formula & system & functional & remark & result \\
\hline
α-cristobalite SiO2(101) with 4.9 Q3 silanols (single Si-OH) per nm² & reaction O-MoOCl3* + H2O → O-MoOCl2(OH)* + HCl (co-reactant's ligand exchange; following O-H* + MoOCl4 → O-MoOCl3* + HCl; the grafted Mo is bonded to one O of the surface), 1.63 nm² cell & transition-state theory on ωB97M-V//r2SCAN+rVV10 & r2SCAN+rVV10 missed its lab check on barriers; the products lie above the transition state & log10 of the reaction rate per free site in s⁻¹ from the gas at 1 Torr and 100 °C 3.5; log10 of the reaction rate per free site in s⁻¹ from the gas at 1 Torr and 200 °C 3.0; log10 of the reaction rate per free site in s⁻¹ from the gas at 1 Torr and 300 °C 2.7; log10 of the reaction rate per free site in s⁻¹ from the gas at 1 Torr and 400 °C 2.4; common logarithm of the rate constant in s⁻¹ for the adsorbed reactant to cross the barrier at 100 °C 3.6; common logarithm of the rate constant in s⁻¹ for the adsorbed reactant to cross the barrier at 200 °C 5.4 \\
otherwise hydrogen-terminated Si(001) 2x1 surface with rebonded SB-type steps & reaction GeH3SiH3(g) → GeH2SiH3* + H* (dissociative adsorption) at two neighbouring rebonded atoms at a step's foot (bare Si and bare Si), 4.73 nm² cell & transition-state theory on HSE06-D3(BJ)//r2SCAN+rVV10 & r2SCAN+rVV10 missed its lab check on barriers & log10 of the reaction rate per free site in s⁻¹ from the gas at 1 Torr and 600 °C 4.4; log10 of the reaction rate per free site in s⁻¹ from the gas at 1 Torr and 800 °C 3.9; log10 of the reaction rate per free site in s⁻¹ from the gas at 1 Torr and 1000 °C 3.5 \\